Task: estimate the harmonic transition-state theory on optB88-vdW//rev-vdW-DF2 result for the reaction Ru(CH2CHCH2)2(cod)* → Ru(CH2CHCH2)(cod)* + CH2CHCH2* on Ru(0001) (cod: 1,5-cyclooctadiene) (remark: the same calculation in rev-vdW-DF2 missed its lab check on barriers; it probably has a faster way to split; only an estimate, as no saddle converged).
Answer: log10 k_fwd (s⁻¹) at 200 °C 9.5, log10 k_fwd (s⁻¹) at 300 °C 10.2, log10 k_fwd (s⁻¹) at 400 °C 10.7, lg(k_rev/s⁻¹) at 300 °C, site-normalised, unit coverages -9.8 and log10 of the reactive sticking coefficient at 300 °C 0.0

Task: estimate the harmonic transition-state theory on optB88-vdW//rev-vdW-DF2 result for the reaction MoH(EtCp)2* → MoH(EtCp)* + (EtCp)* on Mo(110) (remark: the same calculation in rev-vdW-DF2 missed its lab check on barriers).
Answer: log10 k_fwd (s⁻¹) at 200 °C 10.6, log10 k_fwd (s⁻¹) at 300 °C 11.1, log10 k_fwd (s⁻¹) at 400 °C 11.4 and lg(k_rev/s⁻¹) at 300 °C, site-normalised, unit coverages 8.8